AlGa2P3O12 (C2) was studied in PBE, where its effective mass of electrons equals 0.58 m₀.